Calculated properties

1. Ca6AlSbO2 (110) (space group #225): r2SCAN meta-GGA surface energy 0.87 J/m2
2. Cs2YbI2F2 (space group I4/mmm), (001) surface, another cut: r²SCAN+rVV10 (remark: perhaps lowered by a distortion) surface energy 0.42 J/m2
3. ScGa5(BO3)6 (10-14) (space group #147), same orientation, cut at a different position: r2SCAN meta-GGA surface energy 0.92 J/m2
4. CaLuAu2 (331) (space group #225): r2SCAN meta-GGA surface energy 0.93 J/m2
5. MoAlB (space group Cmcm), (130) surface: DFT (PBE) surface energy 0.62 J/m2
6. Ir3Ge7-type Mo3Sb7 (100): r2SCAN meta-GGA surface energy 0.89 J/m2
7. ScMo3 (100) (space group #223): r2SCAN meta-GGA surface energy 2.18 J/m2
8. KZr2Se4 (001) (space group #10): DFT (PBE) surface energy 0.20 J/m2
9. MoGe2 (001) (space group #62): r2SCAN meta-GGA surface energy 1.70 J/m2
10. MgPdPt (space group Cmmm), (311) surface: r2SCAN meta-GGA surface energy 1.44 J/m2
11. Ti5CuSb2 (100) (space group #140): r2SCAN meta-GGA surface energy 1.45 J/m2
12. Zr9Ni8 (010) (space group #71), non-spin-polarized: r2SCAN meta-GGA surface energy 1.56 J/m2
13. Pt3Cd (space group Cmmm), (201) surface: DFT (PBE) surface energy 1.16 J/m2
14. CsBaPt2 (001) (space group #59): DFT (PBE) surface energy 0.15 J/m2
15. SrAu2Si2 (112) (space group #139): DFT (PBE) surface energy 0.75 J/m2
16. BaAgP (10-12) (space group #194): r2SCAN meta-GGA surface energy 0.65 J/m2